Computed values

Within r2SCAN meta-GGA, tetragonal La$_{4}$Ag$_{3}$O$_{4}$S$_{4}$ (I$\bar{4}$2m, no. 121) is found to have a plasma frequency of 1.35 eV, a √⟨v_F²⟩ of 1.88 ×10⁵ m/s, an interconnect figure of merit ρλ of 52.8 ×10⁻¹⁶ Ω m², a minimum unscreened plasma frequency of 0.68 eV, an ω$_{p}$,max of 1.58 eV and a ρ$_{0λ}$ along the best axis of 38.7 ×10⁻¹⁶ Ω m².
Within r2SCAN meta-GGA, orthorhombic PtIn$_{3}$ (Pnma, no. 62) is found to have a plasma frequency of 4.97 eV, a √⟨v_F²⟩ of 8.36 ×10⁵ m/s, an interconnect figure of merit ρλ of 17.7 ×10⁻¹⁶ Ω m², a minimum unscreened plasma frequency of 4.42 eV, an ω$_{p}$,max of 5.31 eV and a ρ$_{0λ}$ along the best axis of 15.7 ×10⁻¹⁶ Ω m².
orthorhombic Ta$_{2}$NiRh$_{2}$ (Cmc2$_{1}$, no. 36) was studied in r2SCAN meta-GGA, where its plasma frequency equals 3.16 eV, its √⟨v_F²⟩ equals 3.69 ×10⁵ m/s, its interconnect figure of merit ρλ equals 19.3 ×10⁻¹⁶ Ω m², its minimum unscreened plasma frequency equals 2.83 eV, its ω$_{p}$,max equals 3.31 eV and its ρ$_{0λ}$ along the best axis equals 17.4 ×10⁻¹⁶ Ω m².
rhombohedral Hf$_{3}$MoFe$_{8}$ (R3m, no. 160) was studied in r2SCAN meta-GGA, where its plasma frequency equals 2.91 eV, its √⟨v_F²⟩ equals 2.93 ×10⁵ m/s, its interconnect figure of merit ρλ equals 18.0 ×10⁻¹⁶ Ω m², its minimum unscreened plasma frequency equals 2.85 eV, its ω$_{p}$,max equals 3.04 eV and its ρ$_{0λ}$ along the best axis equals 16.5 ×10⁻¹⁶ Ω m².
Within r2SCAN meta-GGA, monoclinic Ca$_{2}$Y$_{3}$Sn$_{4}$ (P2$_{1}$/c, no. 14) is found to have a plasma frequency of 1.04 eV, a √⟨v_F²⟩ of 2.06 ×10⁵ m/s, an interconnect figure of merit ρλ of 104 ×10⁻¹⁶ Ω m², a minimum unscreened plasma frequency of 0.76 eV, an ω$_{p}$,max of 1.24 eV and a ρ$_{0λ}$ along the best axis of 77.3 ×10⁻¹⁶ Ω m².
orthorhombic La$_{3}$Cu$_{11}$ (Immm, no. 71) was studied in r2SCAN meta-GGA, where its plasma frequency equals 3.36 eV, its √⟨v_F²⟩ equals 4.33 ×10⁵ m/s, its interconnect figure of merit ρλ equals 20.7 ×10⁻¹⁶ Ω m², its minimum unscreened plasma frequency equals 2.55 eV, its ω$_{p}$,max equals 4.34 eV and its ρ$_{0λ}$ along the best axis equals 13.1 ×10⁻¹⁶ Ω m².
Within r2SCAN meta-GGA, rhombohedral CaNpP$_{2}$ (R$\bar{3}$m, no. 166) is found to have a plasma frequency of 2.20 eV, a √⟨v_F²⟩ of 3.98 ×10⁵ m/s, an interconnect figure of merit ρλ of 40.6 ×10⁻¹⁶ Ω m², a minimum unscreened plasma frequency of 0.17 eV, an ω$_{p}$,max of 2.70 eV and a ρ$_{0λ}$ along the best axis of 27.1 ×10⁻¹⁶ Ω m².
tetragonal ScPd$_{9}$Cu$_{2}$ (P4/mmm, no. 123) was studied in r2SCAN meta-GGA, where its plasma frequency equals 4.33 eV, its √⟨v_F²⟩ equals 3.46 ×10⁵ m/s, its interconnect figure of merit ρλ equals 11.5 ×10⁻¹⁶ Ω m², its minimum unscreened plasma frequency equals 3.86 eV, its ω$_{p}$,max equals 4.54 eV and its ρ$_{0λ}$ along the best axis equals 10.5 ×10⁻¹⁶ Ω m².
tetragonal SbAs$_{2}$P (P4mm, no. 99) was studied in r2SCAN meta-GGA, where its plasma frequency equals 2.78 eV, its √⟨v_F²⟩ equals 7.68 ×10⁵ m/s, its interconnect figure of merit ρλ equals 54.4 ×10⁻¹⁶ Ω m², its minimum unscreened plasma frequency equals 0.97 eV, its ω$_{p}$,max equals 3.33 eV and its ρ$_{0λ}$ along the best axis equals 38.9 ×10⁻¹⁶ Ω m².
Within r2SCAN+rVV10, SrLa4Te5 (C2/m) is found to have a plasma frequency of 3.18 eV, a √⟨v_F²⟩ of 4.90 ×10⁵ m/s, an interconnect figure of merit ρλ of 25.0 ×10⁻¹⁶ Ω m², a minimum unscreened plasma frequency of 2.44 eV, an ω$_{p}$,max of 3.84 eV and a ρ$_{0λ}$ along the best axis of 19.0 ×10⁻¹⁶ Ω m².
Within r2SCAN meta-GGA, orthorhombic Y$_{3}$Cu$_{8}$Al$_{3}$ (Immm, no. 71) is found to have a plasma frequency of 3.97 eV, a √⟨v_F²⟩ of 4.46 ×10⁵ m/s, an interconnect figure of merit ρλ of 15.1 ×10⁻¹⁶ Ω m², a minimum unscreened plasma frequency of 3.29 eV, an ω$_{p}$,max of 4.76 eV and a ρ$_{0λ}$ along the best axis of 10.9 ×10⁻¹⁶ Ω m².
hexagonal PuMnGe (P6$_{3}$/mmc, no. 194) was studied in r2SCAN meta-GGA, where its plasma frequency equals 2.77 eV, its √⟨v_F²⟩ equals 1.82 ×10⁵ m/s, its interconnect figure of merit ρλ equals 22.4 ×10⁻¹⁶ Ω m², its minimum unscreened plasma frequency equals 1.71 eV, its ω$_{p}$,max equals 4.15 eV and its ρ$_{0λ}$ along the best axis equals 11.7 ×10⁻¹⁶ Ω m².